Computed values

Calculations on BiTa$_{3}$O$_{9}$ (P$\bar{3}$m1, No. 164) with DFT (r2SCAN) yield a bulk modulus of 78 GPa.

With DFT (r2SCAN), we obtain for Ba$_{2}$IrPdB$_{2}$N$_{2}$ (P$\bar{4}$m2, No. 115) an energy of formation of -0.8 eV per atom.

Calculations on a hydrogen interstitial defect in CuGeAsS (R3m, No. 160) with a hydrogen-like model (on r2SCAN's band mass) (remark: a hydrogen-like estimate) yield a defect's donor level, below the conduction-band bottom of 0.02 eV and a defect's deepest level, from the nearer band edge of 0.02 eV.

With the study of adsorption in HSE06+D4 (starting from r2SCAN+rVV10's structures), we obtain for the (10-1) surface of Nb5SbSe3 (Cm) (remark: on one of two sides that nearly tie) an adsorption energy of H by HSE06+D4 of -0.12 eV.

With DFT (r2SCAN), we obtain for K$_{2}$Ba$_{10}$Si$_{4}$O$_{19}$ (P4/m, No. 83) a net moment of 0.0 μB per atom.

Calculations on the (112) surface of SmRh$_{2}$Ge$_{2}$ (I4/mmm, No. 139) with RPBE yield an adsorption energy of whole CO2 in RPBE of -0.65 eV.

With DFT (r2SCAN), we obtain for a neutral vacancy on the gallium sublattice in MgGaON (Pca2$_{1}$, No. 29) (Ga-rich limit) a defect formation energy of 7.3 eV.

Calculations on ZrNb$_{2}$O$_{7}$ (C2/c, No. 15) with DFT (r2SCAN) yield a bulk modulus of 132 GPa.

With DFT (r2SCAN), we obtain for Ca3Lu3Ni16Ge7 (R3m) a net moment of 0.0 μB per atom.

Calculations on GaVO$_{3}$(OH)$_{2}$ (P$\bar{1}$, No. 2) with r2SCAN+rVV10 yield a bulk modulus of 54 GPa.

With DFT (PBEsol), we obtain for the (10$\bar{1}$0) surface of Ca$_{2}$Th$_{3}$Ge$_{3}$ (P6$_{3}$/mcm, No. 193) a work function of 3.8 eV.

With r2SCAN+U, we obtain for Zr$_{10}$IrVO$_{24}$ (P1, No. 1) an energy of formation of -3.4 eV per atom.

With r2SCAN+rVV10, we obtain for SrLaMnAlO$_{6}$ (F$\bar{4}$3m, No. 216) a mean surface energy of the equilibrium shape of 1.88 J/m², a flatness of the equilibrium shape of 1, an elongation of the equilibrium shape of 1, a sphericity of the equilibrium shape of 0.98 and a formation energy of a 5 nm particle of -3.044 eV per atom.

Calculations on AlWO$_{4}$ (P2$_{1}$/c, No. 14) with r2SCAN+U yield a bulk modulus of 246 GPa.

Calculations on CuInZrSe$_{2}$S (Pnma, No. 62) with hybrid DFT (HSE06) yield a theoretical least direct gap of 0.76 eV and a theoretical band gap with spin-orbit coupling of 0.73 eV.

Calculations on Sc6PtCd (F4132) with DFT (r2SCAN) yield a volume of 21 Å³ per atom.

Calculations on BeSnAsP (I2$_{1}$2$_{1}$2$_{1}$, No. 24) with r2SCAN+rVV10 yield a volume of 21 Å³ per atom.

Calculations on Zr$_{3}$SnO$_{7}$ (Pmmn, No. 59) with DFT (r2SCAN) yield a shear modulus of 59 GPa and a Young's modulus of 145 GPa.

With DFT (r2SCAN), we obtain for RbNi$_{9}$CuZn$_{8}$Te$_{2}$ (I$\bar{4}$m2, No. 119) a bulk modulus of 75 GPa.

Calculations on the (001) surface of Cs$_{2}$Hf$_{2}$O$_{5}$ (C2/m, No. 12) with r2SCAN+rVV10 yield a surface energy of 0.4 J/m².

With DFT (r2SCAN), we obtain for Co$_{2}$FeSi (F$\bar{4}$3m, No. 216) a volume of 11 Å³ per atom.

Calculations on MgZn2Te3 (I-4m2) with r2SCAN+rVV10 yield an energy of formation of -0.7 eV per atom.

With DFT (r2SCAN), we obtain for the (101) surface of Li$_{3}$CuGa$_{4}$S$_{8}$ (P$\bar{4}$, No. 81) a surface energy of 0.6 J/m².

Calculations on the (010) surface of IrIn$_{31}$Sb$_{32}$ (Cm, No. 8) with DFT (r2SCAN) yield an adsorption energy of whole CH4 in r2SCAN of -0.21 eV.